{"compound": "InGaZnO4 (amorphous, quench rate = 3 K/ps)", "system": "O atom (bonded to 1 In, 1 Ga and 1 Zn; 2.87 Å from the defect) at an O vacancy holding one H (charge +1; as H on metal; the missing O was bonded to 1 In, 1 Ga and 2 Zn; nearest metals Zn at 1.8 Å, In at 2.2 Å, Zn at 2.3 Å, Zn at 3.0 Å and Ga at 3.1 Å)", "method": "LAK on r2SCAN geometries", "remark": "such values missed their lab check; a learned potential made the glass", "quadrupole coupling C_Q of ¹⁷O [MHz]": 4.50}